Simulation summary

[SOGGA] HgZnSTe [P2, No. 3], Sb_Te (next to 1 Hg and 3 Zn), 1 in 6 (remark: doubtful: it includes the strain energy of another functional's geometry): substitutional energy = 1.18 eV
[r2SCAN+rVV10+SOC] NbMo₃SSe₇ [P3m1, No. 156], Sb_S, 1 in 4 (remark: doubtful: it includes the strain energy of another functional's geometry): substitutional energy = 2.21 eV
[HSE06] WGe₂ [I4/mmm, No. 139], Hf_W, 1 in 9: substitutional energy = -0.91 eV
[PET-MAD-S 1.6 (machine-learned potential)] Nb₂W₂S₇Te [P3m1, No. 156], Sb_W (site 2 of 2), 1 in 6 (remark: doubtful: it includes the strain energy of another functional's geometry): substitutional energy = 4.14 eV
[LDA] ZrTi2V3C6 [C2/m], Mn substituting for Ti, 1 in 4 (remark: doubtful: it includes the strain energy of another functional's geometry): substitutional energy = 3.21 eV
[PBEsol] ordered In₀.₄Ga₀.₆N [I4̄m2, No. 119], P_N (site 2 of 3), 1 in 25: substitutional energy = 1.30 eV
[r2SCAN+SOC] ScZrTi₂P₂ [I4mm, No. 107], As_P (next to 4 Sc, 4 Ti and 1 Zr), 1 in 10 (remark: doubtful: it includes the strain energy of another functional's geometry): substitutional energy = 0.43 eV
[MACE-MPA-0 (machine-learned potential)] Rh₃Ga₅ [P1̄, No. 2], Hg_Ga (site 2 of 5), 1 in 20: substitutional energy = 1.76 eV